Calculations on CaScLi2Ga2 (P-3m1) (on the lattice of CaScCu2Ga2) with MACE-MPA-0 (machine-learned potential) yield a lowest Γ-point phonon frequency excluding acoustic modes (imaginary reported as negative) of 104.5 cm^-1. With HSE06+D3, we obtain for BS (P-3m1) (on the lattice of BSe) a lowest Γ-point phonon frequency excluding acoustic modes (imaginary reported as negative) of 204.5 cm^-1. With r2SCAN meta-GGA, we obtain for HgAg2SiSSe3 (No. 8) a lowest Γ-point phonon frequency excluding acoustic modes (imaginary reported as negative) of 19.57 cm^-1. Calculations on MoAs2 (No. 12) (+0.8% biaxial strain in the (001) plane) with GGA-PBEsol yield a lowest Γ-point phonon frequency excluding acoustic modes (imaginary reported as negative) of 137.8 cm^-1.